crystal; symmetry; functional; result
As2 In1 Tl3; #72; HSE06 hybrid DFT; calculated energy gap 0.0 eV
P2 Si1; #166; r2SCAN+rVV10; "crystallographic density Dx 2.93 g/cm³; E_coh 3.98 eV atom⁻¹; electronic DOS g(EF) 0.232 per eV per atom"
Re1 Ti5 V2; #139; r2SCAN meta-GGA; "site magnetic moment (max.) 2.01 Bohr magnetons; magnetic polarization J 0.00 T; magnitude of the spin polarization at the Fermi level 0.0 %; lowest energy among non-FM spin configurations, referenced to FM -152 meV per magnetic atom"
elpasolite Cs2NaLuF6; -; r2SCAN0; net magnetization 0.0 μB per atom